DFT results

Q: What does PBE0@PBE give for a Na₄ZrCO₆(100) slab [C2] (d_slab = 14.0 Å)?
A: The electron affinity (EA) is 1.0 eV.

Q: What does PBE give for Al(Cd) (site 4 of 4) in Cd₄Zn₂Se₃Te₃ [Cm] (12.5% Al doping)?
A: The lattice parameter a is 16.34 Å, the b-axis lattice constant is 4.441 Å, the unit-cell parameter c is 10.50 Å, the ⟨dNN⟩ (dopant site, 4-fold coordination) is 2.542 Å and the relative variation of the volume per atom is -0.339 %.

Task: estimate the r2SCAN result for neutral V(W) in WMo₂Si₆ [C222] (36-atom simulation cell).
Answer: mean outward NN displacement Δr around the defect -0.075 Å and displacement d_max of the most displaced host atom 0.123 Å

Task: estimate the PW91 result for IrNi₂Cu [Pmmm].
Answer: near-Fermi-level density of states (DOS, window half-width ≈ 0.2 eV) 1.488 states/eV per atom and mean Fermi velocity ⟨vF⟩ 1.946 10⁵ m/s

Q: What does LDA give for Cl substituting for S (site 3 of 4) in TaMo3S8 [P-6m2] (1 in 24)?
A: The near-Fermi-level density of states (DOS, window half-width ≈ 0.4 eV) is 0.333 states/eV per atom.

Q: What does LDA give for Sc substituting for Zr in ZrTi3Si4 [Pm] (under -2.4% of biaxial strain in the (100) plane (on the ordered crystal's own axes), 1 in 4)?
A: The near-Fermi-level density of states (DOS, window half-width ≈ 0.4 eV) is 0.402 states/eV per atom.

Experiment gives TaN (phase not stated) a formation enthalpy of -58.2 kcal/mol (298 K).
Q: What does PBEsol give for theta-TaN [P-6m2]?
A: The formation energy from the elements is -1.4 eV per atom.

Task: estimate the PBE result for a MgAg(101̄0) slab [R3̄m] (d_slab = 3.5 Å) (remark: doubtful).
Answer: near-Fermi-level density of states (DOS, window half-width ≈ 0.2 eV) 0.340 states/eV per atom